We ran revPBE on the neutral Ti vacancy (VTi) (next to 3 C and 3 N) in Ti3CN2 [P-3m1, no. 164] (supercell of 24 atoms) and found that its density of states within about 0.4 eV of the Fermi level is 0.252 states/eV per atom.
We ran PET-OMAD-S+D3(BJ) (machine-learned potential) on the (11-20) surface of GaAlP2 [P3m1] (7.6 Å film) and found that its surface energy is 1.2 J/m2.
When Be substituting for Al in GaAl2As3 [Cm] (1 in 10) is calculated with r²SCAN, the calculated widest gap near the Fermi level is 1.734 eV and the calculated gap between filled and empty levels is 0.000 eV.
We ran r²SCAN on a Zr substitutional on Ti (ZrTi) in TiSi [Cmmm, no. 65] (1 in every 16 substituted) and found that its density of states within about 0.4 eV of the Fermi level is 0.550 states/eV per atom.
We ran PBE+D3(BJ) on the (11-20) surface of LiBSe2 [P3m1] (8.8 Å film) and found that its calculated smallest direct gap is 1.278 eV.
We ran rSCAN on the neutral Mg vacancy (VMg) (site 1 of 2) in ordered MgGe0.5Si0.5N2 [Pc, no. 7] (supercell of 32 atoms) and found that its net spin moment of the cell is 2 μB and its largest spin moment on one atom is 0.354 μB.
We ran GGA-PBE on YScV2Si4S4 [I4mm] (remark: doubtful: it includes the strain energy of another functional's geometry) and found that its energy of mixing from ScVSi2S2 and YVSi2S2 in the P4mm structure is 11.22 meV/atom.
We ran GGA-PBE on a Cr substitutional on Pt (CrPt) in Cs2PtH6 [Fm-3m, no. 225] (1 in every 4 substituted) (remark: doubtful: it includes the strain energy of another functional's geometry) and found that its substitution energy is 4.5 eV.
When a two-dimensional (2D) nanosheet of ordered YCI0.75Br0.25 is calculated with GGA-PBE, the density of states within about 0.4 eV of the Fermi level is 0.247 states/eV per atom.
We ran PBE+D3 on a neutral native Cu interstitial (Cu_i) in InCu7O4 [C2/m, no. 12] (supercell of 24 atoms) and found that its calculated gap between filled and empty levels is 0.000 eV.
We ran GGA-PBEsol on a neutral Si interstitial in beta-ZrSi [Cmcm] (24-atom cell) and found that its density of states within about 0.4 eV of the Fermi level is 0.356 states/eV per atom.
When neutral Cu at an interstitial site (Cu_i) in scheelite-type AgReO4 (24-atom simulation cell, with respect to the elemental phases) is calculated with r²SCAN (remark: doubtful), the formation energy is 1.9 eV.